Calculated properties

## Fe1 Ni5 (P4/mmm, no. 123)
rMS-RPBEl results
total magnetic moment per atom: 1.02 μB/atom

## C12H12Cl4CuN2 (P-1, no. 2)
DFT (r2SCAN) results
total magnetic moment per atom: 0.03 μB/atom

## Co1 Fe2 Pd9 (P4/mmm, no. 123), +6.75% shear strain between [001] and [100]
DFT (PBEsol) results
total magnetic moment per atom: 0.97 μB/atom

## O1 Pu1 (R-3m, no. 166), +2.4% uniaxial strain along [1-100]
TM results
total magnetic moment per atom: 0.00 μB/atom

## CoO (F-43m), spins parallel
DFT (r2SCAN) results
total magnetic moment per atom: 1.50 μB/atom

## FeCoPd4Ni5 (Cm), +3% biaxial strain in the (001) plane
DFT (PBEsol) results
total magnetic moment per atom: 0.85 μB/atom

## Ce2HfN2S2 (I4/mmm)
PBEsol+SOC results
total magnetic moment per atom: 0.26 μB/atom

## C14H8Fe2N6O4S4 (P-1, no. 2), at 6 GPa
DFT (LDA) results
total magnetic moment per atom: 0.05 μB/atom

## Al1 Fe3 Ge2 (P6/mmm, no. 191), spins ferromagnetic
rMS-RPBEl results
total magnetic moment per atom: 0.77 μB/atom

## Cr1 Mg1 Mo1 O6 (Cm, no. 8)
hybrid DFT (HSE06) results
total magnetic moment per atom: 0.22 μB/atom

## Ga2 Mg1 Mn1 Ru4 (P4/mmm, no. 123)
GAM results
remark: doubtful
total magnetic moment per atom: 0.15 μB/atom

## Cu4 Ti3 (I4/mmm, no. 139), +1.2% biaxial strain in the (001) plane
DFT (r2SCAN) results
total magnetic moment per atom: 0.06 μB/atom

## barium iron tantalate (Fm-3m, no. 225), spins 120° spiral
DFT (PBEsol) results
total magnetic moment per atom: 0.00 μB/atom

## Co4 Hf5 W1 (P4/mmm, no. 123)
hybrid DFT (HSE06) results
total magnetic moment per atom: 0.34 μB/atom

## Ba2FeIr4Ge3 (P-4m2)
v2-sregTM results
total magnetic moment per atom: 0.38 μB/atom

## Mo2 Nb1 Se4 Te2 (P-6m2, no. 187), -0.8% uniaxial strain along [11-20]
HSE06+D3(BJ) results
total magnetic moment per atom: 0.09 μB/atom

## anti-ThCr2Si2-type Gd2BiO2
HSE12s results
total magnetic moment per atom: 2.81 μB/atom

## Fe2TeS6 (P42/mnm), at 10 GPa
HSEsol results
total magnetic moment per atom: 0.26 μB/atom

## Al1 Fe2 Hf1 (Fm-3m, no. 225), +2% uniaxial strain along [110]
DFT (LDA) results
remark: doubtful: the smearing may have much effect on the result
total magnetic moment per atom: 0.17 μB/atom

## Cr1 F6 Li2 Na1 (R-3, no. 148)
DSH results
total magnetic moment per atom: 0.30 μB/atom

## Nb2Co4Al3 (P-3m1)
hybrid DFT (HSE06) results
total magnetic moment per atom: 0.76 μB/atom

## Cu1 F4 Ge1 (C2/c, no. 15), at 6 GPa
AM05 results
total magnetic moment per atom: 0.17 μB/atom

## Ge1 O8 V3 (Immm, no. 71)
DFT (r2SCAN) results
total magnetic moment per atom: 0.25 μB/atom

## SrRuNi3O8 (R-3m)
hybrid DFT (HSE06) results
total magnetic moment per atom: 0.46 μB/atom